Simulation summary

amorphous InGaZnO4 of low density (4.75 g/cm³), In atom (bonded to 5 O; 3.67 Å from the defect) at an O vacancy holding one H (charge +1; as H on metal; the missing O was bonded to 2 Ga and 1 Zn; nearest metals Zn at 2.0 Å, Ga at 2.5 Å, Ga at 3.3 Å, In at 3.6 Å and In at 3.7 Å) / HSE06 on r2SCAN geometries (remark: such values missed their lab check, which had only other elements; a learned potential made the glass; includes a lasting rearrangement of the glass) / ¹¹⁵In NQCC (C_Q) 327 MHz
amorphous In-Ga-Zn oxide (In:Ga:Zn = 5:1:6), In atom (bonded to 6 O; 2.88 Å from the defect) at interstitial H (charge +1; as a hydroxyl; nearest metals Zn at 2.4 Å, Zn at 2.6 Å, In at 2.7 Å, In at 2.9 Å and Zn at 3.0 Å) / r2SCAN (remark: such values missed their lab check, which had only other elements; a learned potential made the glass) / ¹¹⁵In NQCC (C_Q) 186 MHz / quadrupolar asymmetry parameter η_Q 0.29
In-Ga-Zn oxide (amorphous, 1:1:2 metal atomic ratio), In atom (bonded to 5 O; 3.10 Å from the defect) at interstitial H (charge -1; as a hydroxyl; nearest metals Ga at 2.3 Å, Zn at 2.4 Å, Zn at 2.5 Å, Zn at 2.5 Å and In at 3.1 Å) / LAK on r2SCAN geometries (remark: such values missed their lab check, which had only other elements; a learned potential made the glass; it may ionize in a larger cell; metals trap two of the electrons, and in HSE06 such forms are almost never as stable as charge +1) / ¹¹⁵In NQCC (C_Q) -275 MHz
In2O3 (amorphous), In atom (bonded to 5 O; 3.95 Å from the defect) at an O vacancy holding two H (charge +2; as one H on metal and a hydroxyl; the missing O was bonded to 4 In; nearest metals In at 1.9 Å, In at 2.2 Å, In at 2.3 Å, In at 2.5 Å and In at 3.7 Å) / LAK on r2SCAN geometries (remark: such values missed their lab check, which had only other elements; a learned potential made the glass; the sign means little, as η is near 1) / ¹¹⁵In NQCC (C_Q) 117 MHz
In-Ga-Zn oxide (amorphous, 2:2:1 metal atomic ratio), In atom (bonded to 6 O; 3.11 Å from the defect) at interstitial H (charge -1; as H on metal; nearest metals Ga at 1.5 Å, Ga at 2.5 Å, In at 2.6 Å, In at 3.0 Å and In at 3.1 Å) / LAK on r2SCAN geometries (remark: such values missed their lab check, which had only other elements; a learned potential made the glass; usually not the lowest form at this charge; includes a lasting rearrangement of the glass) / ¹¹⁵In NQCC (C_Q) -208 MHz
amorphous indium gallium oxide with an atomic In:Ga ratio of 1:1, In atom (with a share of the trapped electrons; neighbours O at 2.14, 2.16 and 2.17 Å; nearest metal Ga at 2.67 Å; 3.5 Å from the defect) at interstitial H (charge -1; as a hydroxyl; nearest metals Ga at 2.4 Å, Ga at 2.5 Å, In at 2.7 Å, In at 2.7 Å and Ga at 2.7 Å) / r2SCAN (remark: such values missed their lab check, which had only other elements; a learned potential made the glass; metals trap two of the electrons, and in HSE06 such forms are almost never as stable as charge +1; includes a lasting rearrangement of the glass) / ¹¹⁵In NQCC (C_Q) -415 MHz / quadrupolar asymmetry parameter η_Q 0.50
amorphous In-Ga-Zn oxide (In:Ga:Zn = 1:4:1), In atom (bonded to 5 O; 3.93 Å from the defect) at interstitial H (charge -1; as a hydroxyl; nearest metals Ga at 2.4 Å, Ga at 2.5 Å, In at 2.6 Å, Ga at 2.7 Å and In at 2.9 Å) / LAK on r2SCAN geometries (remark: such values missed their lab check, which had only other elements; a learned potential made the glass; metals trap two of the electrons, and in HSE06 such forms are almost never as stable as charge +1; includes a lasting rearrangement of the glass) / ¹¹⁵In NQCC (C_Q) 214 MHz
amorphous In-Ga-Zn oxide (In:Ga:Zn = 4:1:1), In atom (bonded to 5 O; 2.63 Å from the defect) at interstitial H (charge +1; as a hydroxyl; nearest metals Zn at 2.5 Å, In at 2.6 Å, Ga at 2.6 Å, In at 2.7 Å and In at 3.0 Å) / LAK on r2SCAN geometries (remark: such values missed their lab check, which had only other elements; a learned potential made the glass) / ¹¹⁵In NQCC (C_Q) 193 MHz